Calculated properties

FrSnBr3 in Pm-3m, Al at the Sn position, 25% Al doping; rev-vdW-DF2 (remark: doubtful); net spin moment of the cell: 0.406 μB; largest spin moment on one atom: 0.067 μB
Ca2Zr3O8 in C2/m, (1 0 0) facet, film 15.7 angstroms in thickness; PBEsol; ionization energy: 4.45 eV
Ba2CaUO6 in P2_1/c, (0 1 0) facet, film 9.1 angstroms in thickness; HSEsol; calculated smallest direct gap: 3.434 eV
IrCo8 in I4/mmm; r2SCAN; formation energy: -0.01 eV/atom
Si4C3Sn in R3m, (11-20) surface, 8.3 Å film; PBEsol; density of states within about 0.2 eV of the Fermi level: 0.208 states/eV per atom
Ta2WMoO11 in R3m, freestanding sheet, 2-layer; r²SCAN+rVV10 (remark: doubtful); ionization energy: 9.30 eV
Sc4C2F3 in P-3m1, freestanding sheet, 1-layer; LDA; work function: 4.23 eV
CaWO4 in I41/amd, N substituting for O, 1 in 24; r2SCAN; substitution energy: 5.25 eV
Ti2V10CrMo3 in Pmmm; HSE06; density of states within about 0.4 eV of the Fermi level: 1.093 states/eV per atom; energy of mixing from TiV5Mo2 and TiV5Cr2 in the I4/mmm structure: 2.605 meV/atom
Sr2Ag in I4/mcm, (1 0 1) facet, film 15.8 angstroms in thickness; r²SCAN+SOC (remark: doubtful: it includes the strain energy of another functional's geometry); surface energy: 0.44 J/m2
Sb2TeSeBr2 in Pm; HSE06+D3; bulk modulus: 18 GPa
MgPt2Ga in I4/mmm, Li at the Mg position, sublattice concentration 1/8; mBEEF; density of states within about 0.4 eV of the Fermi level: 0.221 states/eV per atom
Sc4InBiN2 in P-6m2; r2SCAN; density of states within about 0.4 eV of the Fermi level: 0.471 states/eV per atom
CaScAuTe3 in P2_1/m; HSE06; calculated band gap: 0.37 eV
MgV6P4 in P-6m2; rev-vdW-DF2; density of states within about 0.4 eV of the Fermi level: 0.842 states/eV per atom
BaRhPtIn2 in P4/nmm, neutral Ba vacancy, 30-atom cell, from the pure elements; PBEsol; formation energy: 3.67 eV